Relaxed structures from a DFT study of interstitial H in amorphous In-Ga-Sn oxide (In:Ga:Sn = 1:1:1)

They can include metastable forms and reference structures, such as a clean host or a free molecule. Learned potentials proposed many of the starting structures, and made any amorphous part.

A periodic cell (Ga19HIn19O95Sn19, charge +1), relaxed in HSE06:
153
Lattice="12.4358 0 0 0 12.4358 0 0 0 12.4358" pbc="T T T"
O 8.074 2.278 0.035
In 8.188 10.472 0.066
O 1.216 2.1 0.271
In 2.079 4.014 0.304
O 10.815 9.948 0.267
O 0.731 11.94 0.44
Ga 2.508 10.586 0.553
O 0.058 4.784 0.672
O 9.654 7.683 0.706
O 6.773 8.909 0.663
O 8.85 12.375 0.673
O 2.121 6.301 0.79
O 4.907 6.937 0.833
O 3.942 9.414 0.769
O 6.157 11.463 0.761
Sn 6.793 0.999 0.971
Ga 7.856 7.434 1.02
O 10.87 1.82 1.058
O 6.335 4.498 1.128
O 0.002 7.775 1.342
O 5.133 1.849 1.602
Sn 11.073 3.845 1.702
O 9.25 4.662 1.704
Sn 0.176 0.934 1.761
Sn 10.804 8.807 1.955
Ga 0.663 6.247 2.152
O 2.918 3.802 2.313
In 5.203 10.184 2.262
O 9.098 9.985 2.35
O 2.212 10.701 2.372
Sn 5.098 3.51 2.562
In 3.865 6.821 2.553
O 7.347 0.487 2.815
O 1.881 1.067 2.838
O 12.424 2.743 2.765
O 7.725 7.028 2.808
In 9.35 12.151 2.898
O 11.483 12.092 2.973
O 11.803 5.306 3.054
O 7.134 3.349 3.215
Sn 8.056 5.118 3.286
O 5.054 5.34 3.442
O 1.943 6.951 3.405
O 3.991 8.725 3.353
O 0.013 9.266 3.618
Ga 2.696 12.107 3.65
O 4.463 11.67 3.672
Sn 1.725 3.038 3.788
O 10.177 8.057 3.828
Sn 2.077 9.2 3.757
O 6.604 10.024 3.787
Sn 8.377 9.11 4.146
O 9.228 1.341 4.302
Sn 7.133 1.708 4.403
O 5.045 2.497 4.406
O 9.505 4.341 4.438
O 9.214 10.844 4.924
O 1.796 11.035 4.897
In 12.098 11.218 4.872
O 2.877 4.386 5.007
Ga 11.668 8.185 5.012
Ga 5.633 11.122 5.005
In 11.377 5.018 5.121
O 2.329 1.684 5.229
O 7.246 5.434 5.189
O 0.321 3.482 5.335
Ga 5.396 5.387 5.275
O 6.648 0.105 5.528
O 0.121 6.674 5.494
O 11.94 0.761 5.635
O 2.239 8.496 5.625
In 2.295 6.367 5.653
Ga 10.194 1.441 5.811
O 4.511 6.852 5.842
O 7.78 8.508 5.897
Sn 3.875 2.802 6.051
O 11.46 9.597 6.129
O 7.511 2.537 6.198
Sn 8.575 4.311 6.285
O 4.882 10.033 6.274
Sn 0.78 1.978 6.615
O 9.988 5.811 6.584
O 10.2 3.076 6.731
O 5.18 4.201 6.698
In 5.955 8.167 6.723
Ga 8.834 11.14 6.709
Ga 3.049 9.548 6.874
O 4.507 1.169 7.024
O 9.637 0.335 7.157
O 2.305 3.088 7.409
In 6.615 0.984 7.532
O 2.081 6.206 7.85
O 7.41 11.546 7.843
O 1.697 0.579 7.94
O 12.031 11.28 8.007
O 4.118 8.564 8.123
O 1.388 9.247 8.064
Ga 11.286 9.538 8.075
O 3.136 11.031 8.082
O 8.141 4.466 8.194
O 11.666 7.629 8.236
O 9.489 10.122 8.18
O 12.072 2.022 8.325
Ga 10.366 6.277 8.296
O 6.145 6.478 8.331
Ga 3.633 0.451 8.45
Sn 6.187 4.43 8.527
Ga 10.523 3.113 8.569
Ga 1.318 11.036 8.603
H 1.268 1.033 8.682
Ga 1.032 7.563 8.673
O 6.636 9.139 8.69
In 10.842 0.268 8.877
O 6.036 2.466 8.868
Ga 4.952 10.077 8.891
In 2.207 4.309 8.967
O 11.186 4.745 9.032
In 3.994 6.808 9.131
O 4.213 4.731 9.286
Ga 7.941 10.387 9.301
O 5.102 11.948 9.252
O 9.312 6.866 9.655
O 9.742 1.928 9.768
O 3.249 1.62 9.925
In 7.324 7.408 9.889
O 11.53 9.556 10.079
O 2.107 7.296 10.22
O 1.065 11.782 10.265
In 4.952 2.688 10.664
O 1.276 4.22 10.713
O 6.486 4.345 10.686
O 5.282 7.14 10.796
O 8.436 9.111 10.796
O 4.934 9.796 10.76
O 7.396 11.427 10.752
O 10.828 12.359 10.976
In 11.768 4.817 11.05
O 11.958 6.885 11.12
In 10.28 8.168 11.091
Sn 5.378 11.689 11.277
In 2.052 0.786 11.435
Sn 12.135 10.848 11.497
O 5.844 1.131 11.591
Sn 9.771 1.456 11.823
O 10.217 3.726 11.861
O 4.015 4.077 11.976
O 7.523 6.331 11.994
Sn 1.167 7.566 11.99
O 1.315 9.535 12
Sn 5.466 5.478 12.057
Ga 5.128 8.51 12.144
O 3.473 11.893 12.088
In 8.199 4.322 12.265

A periodic cell (Ga19HIn19O95Sn19, charge +1), relaxed in r2SCAN:
153
Lattice="12.4358 0 0 0 12.4358 0 0 0 12.4358" pbc="T T T"
O 1.168 2.08 0.13
O 8.028 2.278 0.071
In 8.165 10.473 0.059
O 10.807 9.906 0.228
In 2.025 3.971 0.408
O 0.739 11.899 0.405
O 12.372 4.614 0.51
Ga 2.467 10.605 0.587
O 2.014 6.175 0.731
O 9.644 7.645 0.704
O 6.755 8.914 0.651
O 6.138 11.482 0.737
O 8.843 12.373 0.655
O 3.917 9.441 0.836
O 4.817 6.96 0.882
Sn 6.74 1.02 0.968
O 10.848 1.842 1
Ga 7.838 7.446 1.005
O 6.27 4.473 1.101
O 0.008 7.743 1.351
O 5.049 1.817 1.606
O 9.268 4.698 1.634
Sn 0.144 0.898 1.713
Sn 11.068 3.829 1.774
Sn 10.805 8.794 1.945
Ga 0.799 6.319 2.235
O 9.078 9.973 2.309
In 5.136 10.382 2.294
O 2.892 3.774 2.353
O 2.228 10.779 2.413
Sn 5.074 3.491 2.555
O 7.306 0.462 2.807
O 1.864 1.079 2.759
O 12.373 2.677 2.794
In 4.173 7.009 2.807
O 7.639 7.021 2.79
In 9.341 12.169 2.839
O 11.462 12.04 2.908
O 11.992 5.249 3.053
O 7.161 3.332 3.163
Sn 8.07 5.113 3.251
O 2.105 7.034 3.381
O 5.13 5.3 3.469
O 4.068 8.921 3.492
O 12.424 9.231 3.608
Sn 1.689 2.984 3.818
O 10.14 8.002 3.797
Sn 2.082 9.293 3.783
O 6.603 10.101 3.781
O 4.43 11.795 3.784
Ga 2.651 12.264 3.839
Sn 8.364 9.14 4.117
O 9.248 1.371 4.244
Sn 7.156 1.699 4.399
O 5.096 2.487 4.398
O 9.57 4.337 4.363
O 9.309 10.85 4.887
O 1.719 11.05 4.939
In 11.978 11.15 4.874
O 2.887 4.339 5.016
Ga 11.637 8.103 4.984
O 2.406 1.553 5.146
Ga 5.63 11.151 5.057
In 11.448 4.91 5.157
O 7.3 5.443 5.185
Ga 5.455 5.343 5.301
O 0.362 3.344 5.41
O 0.159 6.615 5.423
O 6.746 0.08 5.544
O 11.921 0.706 5.585
In 2.332 6.365 5.587
O 2.233 8.493 5.627
O 4.563 6.874 5.677
Ga 10.201 1.415 5.772
O 7.787 8.609 5.913
Sn 3.912 2.735 6.023
O 11.413 9.487 6.12
O 7.514 2.555 6.192
Sn 8.614 4.293 6.254
O 4.873 10.052 6.312
O 10.009 5.815 6.533
Sn 0.819 1.753 6.709
O 10.236 3.069 6.677
O 5.171 4.194 6.714
In 5.95 8.186 6.726
Ga 8.812 11.105 6.674
Ga 3.021 9.519 6.909
O 4.567 1.108 6.983
O 9.576 0.332 7.11
O 2.359 2.934 7.379
In 6.637 0.941 7.577
O 1.799 0.323 7.673
O 2.057 6.201 7.772
O 7.386 11.476 7.821
O 11.956 11.249 7.921
O 1.335 9.257 8.04
O 4.12 8.477 8.076
Ga 11.267 9.495 8.052
O 8.198 4.463 8.186
O 11.641 7.577 8.213
O 9.469 10.091 8.165
O 3.216 10.892 8.226
Ga 10.322 6.243 8.274
O 6.138 6.451 8.334
Ga 3.567 0.421 8.37
O 12.041 1.971 8.358
Ga 10.486 3.059 8.543
Sn 6.226 4.412 8.527
Ga 1.283 11.124 8.482
Ga 1.004 7.561 8.631
O 6.596 9.113 8.705
In 2.204 4.326 8.768
In 10.803 0.217 8.854
O 6.05 2.461 8.871
Ga 4.902 10.086 8.878
O 11.183 4.708 8.968
In 3.983 6.783 9.156
O 5.129 12.011 9.219
O 4.169 4.698 9.268
Ga 7.921 10.364 9.288
O 9.624 1.846 9.671
O 9.291 6.806 9.673
O 3.194 1.629 9.852
In 7.288 7.394 9.922
O 11.507 9.517 10.04
O 2.042 7.164 10.187
O 1.023 11.724 10.206
H 0.937 3.056 10.53
O 1.128 4.008 10.51
In 4.864 2.7 10.619
O 6.409 4.367 10.685
O 7.398 11.444 10.733
O 5.21 7.153 10.834
O 8.404 9.098 10.785
O 4.91 9.803 10.759
In 11.562 4.849 11.024
O 10.814 12.35 10.968
O 11.918 6.871 11.094
In 10.249 8.166 11.082
Sn 5.362 11.717 11.232
In 2.039 0.708 11.336
Sn 12.126 10.818 11.449
O 5.799 1.17 11.577
O 10.027 3.656 11.629
Sn 9.711 1.461 11.766
O 3.896 4.096 11.94
O 7.459 6.342 11.991
Sn 1.131 7.534 11.982
O 1.323 9.501 11.988
Sn 5.363 5.494 12.085
O 3.466 11.882 12.087
In 8.118 4.316 12.211
Ga 5.086 8.548 12.185

A periodic cell (Ga19HIn19O95Sn19, charge +1), relaxed in HSE06:
153
Lattice="12.4358 0 0 0 12.4358 0 0 0 12.4358" pbc="T T T"
O 8.023 2.247 0.05
O 1.202 2.062 0.142
In 8.143 10.475 0.056
O 10.815 9.909 0.242
In 2.034 3.959 0.415
O 0.734 11.891 0.413
O 12.388 4.575 0.482
Ga 2.476 10.579 0.581
O 8.857 12.356 0.649
O 1.978 6.178 0.727
O 9.625 7.666 0.694
O 6.763 8.897 0.656
O 6.143 11.48 0.741
O 3.941 9.44 0.834
O 4.804 6.938 0.865
Sn 6.734 1.014 0.969
O 10.867 1.833 0.993
Ga 7.831 7.413 0.998
O 6.241 4.441 1.084
O 12.412 7.741 1.358
O 5.068 1.81 1.639
Sn 0.157 0.897 1.707
Sn 11.089 3.817 1.745
O 9.282 4.644 1.653
Sn 10.779 8.793 1.938
Ga 0.787 6.336 2.242
O 9.09 9.991 2.343
In 5.158 10.351 2.291
O 2.893 3.75 2.356
O 2.238 10.752 2.405
Sn 5.077 3.486 2.569
O 7.339 0.487 2.795
O 1.85 1.067 2.779
O 12.391 2.68 2.769
O 7.65 6.944 2.758
In 4.159 6.988 2.78
In 9.355 12.18 2.827
O 11.47 12.064 2.921
O 11.992 5.237 3.028
O 7.159 3.33 3.166
Sn 8.1 5.083 3.264
O 2.106 7.04 3.371
O 5.095 5.292 3.471
O 4.07 8.89 3.468
O 0.021 9.242 3.612
Sn 1.684 2.982 3.821
O 10.15 8.047 3.8
Sn 2.099 9.277 3.781
O 6.61 10.101 3.783
O 4.441 11.771 3.752
Ga 2.667 12.226 3.78
Sn 8.378 9.179 4.154
O 9.25 1.345 4.268
Sn 7.164 1.7 4.396
O 5.1 2.507 4.41
O 9.579 4.33 4.388
O 9.262 10.861 4.935
O 1.752 11.047 4.918
In 12.037 11.167 4.854
O 2.855 4.347 5.018
Ga 11.656 8.139 4.979
Ga 5.627 11.15 5.043
In 11.453 4.925 5.14
O 2.402 1.583 5.152
O 7.301 5.399 5.173
Ga 5.462 5.344 5.296
O 0.342 3.34 5.394
O 0.155 6.63 5.392
O 6.7 0.104 5.536
O 11.941 0.701 5.604
In 2.336 6.372 5.586
O 2.251 8.492 5.621
O 4.561 6.859 5.699
Ga 10.223 1.418 5.781
O 7.756 8.485 5.857
Sn 3.9 2.753 6.019
O 11.435 9.53 6.112
O 7.522 2.547 6.184
Sn 8.614 4.289 6.265
O 4.874 10.04 6.289
O 10.023 5.789 6.544
Sn 0.839 1.764 6.702
O 10.22 3.062 6.693
O 5.163 4.197 6.71
In 5.936 8.187 6.719
Ga 8.842 11.161 6.716
Ga 3.031 9.521 6.905
O 4.548 1.14 6.998
O 9.636 0.35 7.144
O 2.354 2.957 7.381
In 6.612 0.976 7.555
O 1.791 0.335 7.691
O 2.036 6.218 7.763
O 7.409 11.543 7.84
O 1.353 9.268 8.033
O 11.957 11.245 7.973
O 4.12 8.487 8.085
Ga 11.248 9.511 8.057
O 8.15 4.48 8.17
O 11.638 7.601 8.207
O 9.447 10.079 8.162
O 3.221 10.902 8.206
O 12.065 1.995 8.345
Ga 10.321 6.261 8.271
O 6.127 6.467 8.349
Ga 3.562 0.43 8.377
Ga 10.507 3.066 8.54
Sn 6.196 4.43 8.527
Ga 1.292 11.124 8.494
Ga 1.002 7.581 8.62
O 6.588 9.14 8.691
In 2.203 4.361 8.751
In 10.859 0.255 8.879
O 6.032 2.48 8.867
Ga 4.891 10.091 8.891
O 11.149 4.722 8.988
In 3.977 6.812 9.178
O 5.108 12.003 9.238
O 4.153 4.741 9.253
Ga 7.904 10.383 9.286
O 9.28 6.851 9.645
O 9.681 1.864 9.701
O 3.202 1.613 9.873
In 7.284 7.41 9.904
O 11.5 9.514 10.06
O 2.015 7.178 10.187
O 1.037 11.705 10.227
H 0.94 3.052 10.458
O 1.113 4.002 10.465
In 4.867 2.69 10.619
O 6.386 4.354 10.683
O 7.377 11.438 10.742
O 5.223 7.149 10.838
O 8.389 9.106 10.787
O 4.916 9.799 10.767
In 11.557 4.835 11.025
O 10.834 12.358 10.979
O 11.884 6.857 11.117
In 10.231 8.175 11.079
Sn 5.355 11.712 11.24
In 2.048 0.693 11.345
Sn 12.126 10.813 11.461
O 5.766 1.162 11.6
O 10.023 3.661 11.665
Sn 9.724 1.455 11.777
O 3.88 4.101 11.913
O 7.458 6.309 11.987
Sn 1.095 7.524 11.98
O 1.313 9.481 12.008
Sn 5.362 5.478 12.074
O 3.462 11.861 12.086
In 8.105 4.289 12.236
Ga 5.099 8.537 12.186

A periodic cell (Ga19HIn19O95Sn19, charge +1), relaxed in r2SCAN:
153
Lattice="12.4358 0 0 0 12.4358 0 0 0 12.4358" pbc="T T T"
O 8.071 2.337 0.008
In 8.153 10.51 0.09
O 1.144 2.161 0.186
In 2.083 4.057 0.34
O 10.806 9.917 0.252
O 0.715 11.981 0.419
Ga 2.455 10.67 0.581
O 0.054 4.852 0.733
O 9.607 7.663 0.727
O 6.705 8.959 0.698
O 8.812 12.427 0.695
O 2.154 6.346 0.827
O 3.856 9.434 0.777
O 6.125 11.504 0.765
O 4.944 6.967 0.895
Sn 6.81 1.035 0.963
O 10.833 1.842 1.138
O 6.358 4.526 1.111
Ga 7.795 7.494 1.057
O 0.023 7.796 1.389
O 5.146 1.879 1.595
Sn 0.203 0.991 1.735
O 9.259 4.766 1.719
Sn 11.067 3.892 1.767
Sn 10.792 8.784 1.948
Ga 0.672 6.263 2.195
O 2.969 3.861 2.304
O 9.098 10.004 2.296
In 5.143 10.226 2.258
O 2.201 10.79 2.408
Sn 5.159 3.554 2.546
In 3.855 6.836 2.596
O 1.939 1.124 2.749
O 7.358 0.521 2.825
O 0.031 2.792 2.758
O 7.72 7.137 2.88
In 9.374 12.208 2.878
O 11.509 12.15 2.951
O 11.807 5.339 3.131
O 7.198 3.427 3.241
Sn 8.129 5.201 3.354
O 3.977 8.766 3.386
O 5.13 5.379 3.451
O 1.94 6.964 3.464
O 12.411 9.272 3.657
O 6.61 10.054 3.742
O 4.453 11.723 3.713
Sn 1.781 3.054 3.784
Sn 2.059 9.27 3.767
Ga 2.691 12.248 3.776
O 10.15 8.055 3.868
Sn 8.39 9.169 4.098
O 9.309 1.404 4.299
Sn 7.208 1.745 4.403
O 5.136 2.448 4.354
O 9.564 4.321 4.479
O 9.341 10.907 4.832
In 12.009 11.185 4.778
O 1.744 11.085 4.918
O 2.932 4.391 4.97
Ga 5.68 11.171 4.981
O 2.445 1.6 5.131
Ga 11.643 8.174 5.071
In 11.464 4.95 5.208
O 0.376 3.356 5.35
Ga 5.481 5.466 5.275
O 7.345 5.559 5.253
O 6.816 0.06 5.518
O 0.125 6.682 5.543
In 2.32 6.387 5.685
O 2.182 8.556 5.668
O 4.578 6.937 5.794
O 11.899 0.623 5.906
Ga 10.155 1.397 5.89
Sn 4.002 2.778 5.983
O 7.822 9.029 6.035
O 7.561 2.554 6.214
O 11.396 9.615 6.176
O 4.931 10.043 6.215
Sn 8.64 4.299 6.345
O 5.271 4.217 6.628
O 10.036 5.797 6.616
Ga 8.615 10.967 6.606
Sn 0.939 1.893 6.684
O 10.287 3.016 6.822
In 5.988 8.211 6.804
Ga 3.178 9.582 6.762
O 4.619 1.11 6.957
O 9.363 0.294 7.124
H 11.844 12.081 7.201
O 2.514 3.052 7.295
In 6.696 0.958 7.54
O 1.819 0.392 7.698
O 2.079 6.313 7.809
O 7.274 11.439 7.867
O 4.062 8.509 8.093
Ga 11.381 9.506 8.098
O 3.163 10.863 8.127
O 11.864 11.567 8.055
O 8.118 4.57 8.21
O 0.951 9.412 8.155
Ga 3.594 0.46 8.333
O 6.064 6.481 8.329
O 11.607 7.579 8.293
O 9.495 10.277 8.274
Ga 10.303 6.244 8.36
O 0.156 2.52 8.452
Sn 6.165 4.431 8.504
Ga 1.303 11.207 8.531
Ga 10.826 3.035 8.617
Ga 1.006 7.604 8.646
O 6.537 9.096 8.755
O 6.094 2.451 8.861
Ga 4.787 10.048 8.964
In 10.13 12.313 9.038
In 2.16 3.691 9.138
In 3.845 6.674 9.077
O 11.074 4.757 9.158
O 4.164 4.585 9.254
Ga 7.822 10.331 9.344
O 4.98 11.991 9.292
O 9.852 1.892 9.735
O 9.234 6.915 9.672
O 3.168 1.768 9.847
In 7.224 7.361 9.944
O 11.371 9.678 10.05
O 2.083 7.43 10.204
O 1.034 11.768 10.249
In 4.974 2.733 10.64
O 6.491 4.407 10.675
O 7.397 11.504 10.736
O 1.337 4.44 10.787
O 5.143 7.134 10.799
O 8.342 9.124 10.838
O 4.925 9.824 10.81
In 11.781 4.892 11.102
In 10.221 8.208 11.096
O 10.695 12.299 11.067
O 11.924 6.967 11.169
In 1.982 0.82 11.343
Sn 5.333 11.743 11.288
Sn 12.122 10.856 11.493
O 5.845 1.178 11.581
Sn 9.8 1.532 11.853
O 10.234 3.738 11.9
O 4.021 4.068 12.003
O 7.472 6.398 12.014
Sn 1.184 7.6 12.001
O 1.279 9.578 12.029
Sn 5.426 5.504 12.067
O 3.426 11.967 12.081
Ga 5.053 8.515 12.167
In 8.201 4.39 12.265

A periodic cell (Ga19HIn19O95Sn19, charge +1), relaxed in HSE06:
153
Lattice="12.4358 0 0 0 12.4358 0 0 0 12.4358" pbc="T T T"
In 8.133 10.508 0.091
O 1.191 2.131 0.209
In 2.074 4.048 0.34
O 10.808 9.914 0.252
O 0.703 11.969 0.424
Ga 2.459 10.631 0.566
O 0.024 4.808 0.714
O 9.588 7.679 0.711
O 6.7 8.932 0.704
O 8.813 12.414 0.698
O 2.089 6.331 0.801
O 3.878 9.431 0.78
O 6.133 11.492 0.767
O 4.887 6.936 0.877
Sn 6.814 1.018 0.968
O 10.864 1.855 1.109
O 6.329 4.502 1.1
Ga 7.789 7.462 1.051
O 12.419 7.792 1.394
O 5.173 1.867 1.627
Sn 0.213 0.985 1.732
O 9.279 4.707 1.725
Sn 11.088 3.875 1.792
Sn 10.761 8.782 1.932
Ga 0.679 6.281 2.192
In 5.172 10.202 2.248
O 2.961 3.831 2.311
O 9.106 10.017 2.31
O 2.201 10.752 2.39
Sn 5.155 3.544 2.556
In 3.903 6.846 2.634
O 7.381 0.533 2.824
O 1.92 1.103 2.783
O 0.038 2.771 2.766
O 7.731 7.059 2.85
In 9.384 12.219 2.877
O 11.513 12.167 2.963
O 11.849 5.318 3.127
O 7.197 3.423 3.238
Sn 8.154 5.168 3.356
O 1.966 6.996 3.436
O 3.991 8.773 3.382
O 5.116 5.359 3.465
O 0.004 9.288 3.666
O 6.624 10.04 3.739
O 4.475 11.702 3.674
Ga 2.711 12.187 3.694
Sn 1.772 3.058 3.798
Sn 2.071 9.246 3.761
O 10.152 8.101 3.864
Sn 8.416 9.223 4.128
O 9.308 1.402 4.304
Sn 7.208 1.748 4.399
O 5.138 2.481 4.374
O 9.587 4.326 4.488
O 9.308 10.937 4.85
In 12.077 11.21 4.769
O 1.787 11.078 4.892
O 2.9 4.421 4.976
Ga 5.689 11.166 4.961
Ga 11.655 8.213 5.062
O 2.436 1.657 5.151
In 11.475 4.974 5.207
O 7.364 5.524 5.244
Ga 5.508 5.468 5.28
O 0.362 3.37 5.352
O 6.776 0.085 5.51
O 0.126 6.708 5.512
In 2.323 6.399 5.685
O 2.21 8.559 5.66
O 4.622 6.952 5.78
O 11.925 0.632 5.904
Ga 10.175 1.396 5.883
Sn 3.983 2.808 5.989
O 7.827 9.034 6.042
O 7.561 2.554 6.202
O 11.407 9.654 6.166
O 4.947 10.046 6.202
Sn 8.649 4.29 6.349
O 5.259 4.231 6.636
O 10.049 5.774 6.628
Ga 8.63 10.998 6.631
Sn 0.947 1.918 6.689
Ga 3.207 9.587 6.747
O 10.268 3.004 6.831
In 5.999 8.224 6.807
O 4.605 1.153 6.975
O 9.406 0.292 7.121
H 11.851 12.089 7.211
O 2.505 3.085 7.312
In 6.675 0.99 7.519
O 1.82 0.416 7.717
O 2.096 6.37 7.788
O 7.293 11.493 7.881
O 4.07 8.519 8.096
Ga 11.385 9.523 8.098
O 3.158 10.866 8.105
O 11.871 11.582 8.062
O 8.085 4.574 8.191
O 0.939 9.431 8.16
Ga 3.593 0.469 8.337
O 6.062 6.492 8.343
O 11.608 7.593 8.283
O 9.495 10.303 8.295
O 0.146 2.526 8.438
Ga 10.308 6.255 8.362
Sn 6.146 4.442 8.508
Ga 1.309 11.22 8.535
Ga 10.822 3.039 8.615
Ga 1.006 7.626 8.631
O 6.535 9.118 8.752
O 6.085 2.465 8.863
Ga 4.775 10.05 8.976
In 10.148 12.326 9.038
In 3.838 6.689 9.077
In 2.183 3.663 9.173
O 4.153 4.613 9.249
O 11.051 4.76 9.167
Ga 7.811 10.35 9.347
O 4.947 11.978 9.312
O 9.223 6.955 9.643
O 9.867 1.88 9.732
O 3.176 1.765 9.869
In 7.219 7.371 9.94
O 11.372 9.677 10.059
O 2.05 7.417 10.203
O 1.038 11.758 10.262
In 4.991 2.721 10.65
O 6.47 4.39 10.679
O 1.304 4.395 10.789
O 5.149 7.124 10.802
O 8.331 9.133 10.844
O 4.919 9.815 10.816
O 7.368 11.491 10.751
In 11.756 4.87 11.106
In 10.206 8.218 11.084
O 10.695 12.305 11.069
O 11.883 6.946 11.184
Sn 5.325 11.729 11.297
In 1.994 0.798 11.355
Sn 12.113 10.857 11.498
O 5.812 1.16 11.609
Sn 9.804 1.543 11.846
O 10.187 3.716 11.848
O 4.002 4.064 11.98
O 7.464 6.367 12.011
Sn 1.139 7.585 11.988
O 1.262 9.556 12.036
Sn 5.413 5.487 12.06
O 3.421 11.939 12.082
Ga 5.051 8.496 12.167
In 8.184 4.36 12.283
O 8.061 2.305 12.434

A periodic cell (Ga19HIn19O95Sn19, charge -1), relaxed in r2SCAN:
153
Lattice="12.4358 0 0 0 12.4358 0 0 0 12.4358" pbc="T T T"
In 8.134 10.427 0.082
O 1.205 2.066 0.289
O 8.104 2.271 0.262
In 2.026 3.998 0.317
O 10.848 9.974 0.278
O 0.826 11.864 0.523
O 12.325 4.621 0.592
O 6.738 8.883 0.618
Ga 2.469 10.658 0.636
O 9.655 7.707 0.69
O 8.877 12.274 0.706
O 2.021 6.196 0.781
O 4.805 6.957 0.839
O 6.104 11.485 0.812
O 3.919 9.465 0.855
Sn 6.741 1.017 1.011
Ga 7.862 7.444 0.97
O 10.82 1.837 1.111
O 6.388 4.56 1.185
O 12.402 7.717 1.379
O 9.306 4.7 1.539
O 5.043 1.838 1.597
Sn 0.162 0.908 1.749
Sn 11.068 3.803 1.877
Sn 10.81 8.825 1.961
Ga 0.751 6.283 2.237
O 2.884 3.787 2.336
O 9.06 9.949 2.349
In 5.121 10.347 2.347
O 2.315 10.774 2.495
Sn 5.065 3.502 2.552
In 4.024 6.939 2.695
O 7.307 0.438 2.845
O 1.869 1.061 2.848
O 7.69 7.043 2.753
O 12.374 2.652 2.891
O 11.477 12.019 2.946
In 9.342 12.127 2.881
O 7.158 3.281 3.145
Sn 8.006 5.09 3.106
O 11.988 5.234 3.121
O 5.088 5.324 3.432
O 2.041 7.008 3.417
O 4.071 8.827 3.488
O 0.036 9.248 3.652
Sn 1.732 2.985 3.831
O 10.186 8.044 3.837
Sn 2.111 9.26 3.822
O 6.612 10.088 3.815
O 4.476 11.803 3.825
Ga 2.695 12.245 3.884
O 9.278 1.37 4.227
Sn 8.358 9.094 4.154
O 9.546 4.437 4.258
Sn 7.178 1.704 4.417
O 5.105 2.504 4.413
O 9.253 10.833 4.926
In 12.059 11.179 4.877
O 2.95 4.354 5.018
Ga 11.669 8.141 5.042
O 1.789 11.036 5.016
O 7.25 5.432 5.059
Ga 5.68 11.165 5.09
O 2.45 1.566 5.204
In 11.448 4.905 5.187
Ga 5.418 5.362 5.264
O 0.454 3.393 5.434
O 0.157 6.63 5.495
O 6.768 0.11 5.588
O 11.989 0.736 5.585
Ga 10.271 1.472 5.731
In 2.328 6.34 5.67
O 2.24 8.473 5.663
O 4.522 6.85 5.752
O 7.758 8.444 5.893
Sn 3.938 2.76 6.063
O 7.588 2.585 6.187
Sn 8.598 4.385 6.161
O 11.462 9.569 6.154
O 4.887 10.037 6.287
O 10.359 3.225 6.435
O 10.014 5.886 6.509
Sn 0.875 1.793 6.728
O 5.207 4.21 6.702
Ga 8.861 11.199 6.71
In 5.919 8.18 6.755
Ga 3.022 9.553 6.906
O 4.614 1.15 7.04
O 9.624 0.427 7.087
O 2.387 3.01 7.416
In 6.715 1.006 7.628
O 1.813 0.393 7.773
O 7.415 11.531 7.849
O 2.079 6.199 7.86
O 8.104 4.675 8.044
O 1.325 9.315 8.036
O 4.099 8.506 8.098
Ga 11.289 9.587 8.102
O 11.945 11.353 8.082
O 11.658 7.675 8.232
O 9.469 10.117 8.165
O 3.246 10.936 8.171
O 12.031 2.015 8.316
Ga 10.621 3.242 8.326
Ga 10.384 6.305 8.251
Ga 3.604 0.456 8.418
O 6.086 6.514 8.353
Sn 6.2 4.466 8.514
Ga 1.308 11.165 8.528
Ga 1.029 7.603 8.646
O 6.586 9.167 8.729
O 6.092 2.512 8.891
O 11.404 4.832 8.853
Ga 4.874 10.101 8.923
In 10.728 0.338 8.971
H 9.405 2.639 9
In 2.183 4.249 8.957
In 3.957 6.793 9.179
O 4.206 4.699 9.313
Ga 7.921 10.426 9.316
O 5.106 12.026 9.287
O 9.315 6.81 9.643
O 3.229 1.673 9.904
In 7.319 7.432 9.893
O 9.042 0.767 10.067
O 11.526 9.561 10.102
O 2.071 7.321 10.218
O 1.279 11.569 10.31
In 4.926 2.7 10.665
O 1.273 4.198 10.72
O 6.49 4.351 10.701
O 5.263 7.156 10.829
O 8.477 9.105 10.768
O 4.738 9.808 10.78
O 7.211 11.258 10.821
In 11.699 4.687 10.987
O 11.374 0.24 11.124
O 11.915 6.796 11.116
In 10.296 8.139 11.075
In 1.965 0.794 11.341
Sn 5.278 11.714 11.311
O 10.06 3.473 11.379
Sn 12.212 10.846 11.504
O 5.876 1.157 11.592
Sn 9.717 1.306 11.855
O 7.537 6.323 11.961
Sn 1.108 7.515 11.997
O 4.031 4.081 12.053
In 8.235 4.249 12.11
Sn 5.478 5.501 12.096
O 1.315 9.475 12.121
Ga 5.049 8.553 12.166
O 3.445 11.992 12.178
